Simulation summary

Crystal	Symmetry	Case	Functional	Remark	Result
IGZO (InGaZnO₄)	P2/m	Se_O center, Ga and Zn ordered in rows, charge +3, spin 1/2, on the O site with 1 Ga and 3 In at a mean 2.15 Å, about C1 symmetry, nucleus: In with 6 O at 2.14 to 2.22 Å, 4.19 Å from the atom with the most spin	r2SCAN on HSE06 geometries	this charge is never the stable one	indium-115 quadrupole coupling constant eQV_zz/h 124 MHz; spin density integrated over the atom's Voronoi cell 0.008 electrons
splitting of chemisorbed SiClF₂ into adsorbed SiClF and a fluorine adatom on Si-terminated WSi₂(112) with the tetragonal structure	-	-	r2SCAN+rVV10//rev-vdW-DF2	not checked against measurements	reaction energy for separately adsorbed reactants and products -0.24 eV
AlCl₃ adsorbed on amorphous SiO₂ functionalized with Si-CH₃ groups at 4.1 per nm²	-	associative (non-dissociative) adsorption at 0.69 nm⁻²	r2SCAN+rVV10	one small patch, and a learned potential made the glass	E_def,surf 0.30 eV; energy cost of distorting the adsorbate from its free geometry to its adsorbed geometry 0.49 eV; interaction energy (E_int) of the distorted fragments, adsorbate and surface -2.12 eV; E_c^nl contribution to E_ads -0.30 eV; adsorption-induced change in zero-point energy 0.03 eV; maximum harmonic frequency of the adsorbate 564 cm-1
wurtzite AlN	P63mc	interstitial Zn, neutral, averaged over directions	HSE06 (partly with r2SCAN force constants) + T-matrix and Boltzmann transport	the same calculation in r2SCAN missed its lab check	n_defect for a 10% reduction in κ_L at 300 K 2.6e+18 cm^-3; n_defect for a 50% reduction in κ_L at 300 K 3.8e+19 cm^-3
V₃B₄	Immm	-	DFT-HSE06	not checked against measurements	ballistic-limit conductance per cross-sectional area, current crossing the (111) plane 0.766 ×10¹⁵ S/m²; mean ballistic G/A, averaged over all planes 0.762 ×10¹⁵ S/m²
H2S adsorbed on bare Ni(100)	-	coverage 1.04 per nm², intact	r2SCAN+rVV10	at best metastable, as a reacted form is lower in r2SCAN+rVV10	total Bader charge summed over the adsorbate atoms, net of nuclear charge -0.02 e; adsorbate-induced work-function shift, Δφ -0.81 eV; size of the Hirshfeld-partitioned spin moment on the adsorbed species 0.02 μB
gas-phase protolysis Ir(EtCp)(chd) + HCOOH → Ir(HCOO)(chd) + EtCpH	-	EtCpH: 1-ethylcyclopentadiene, chd: 1,3-cyclohexadiene	ωB97X-D3(BJ)	-	S(TS) − S(separated reactants) at 298 K and 1 bar on the singlet spin surface -174.1 J/(mol K); ZPE contribution to ΔH‡ relative to the separated reactants on the singlet surface -12.4 kJ mol⁻¹
CHCNH(ads) → CNH(ads) + CH(ads) on Rh(111)	-	-	harmonic transition-state theory on RPBE//rev-vdW-DF2	-	base-10 logarithm of the forward reaction rate constant in s⁻¹ at 200 °C 6.1; base-10 logarithm of the forward reaction rate constant in s⁻¹ at 300 °C 7.4; base-10 logarithm of the forward reaction rate constant in s⁻¹ at 400 °C 8.3; lg(k_rev/s⁻¹) at 300 °C, site-normalised, unit coverages 0.2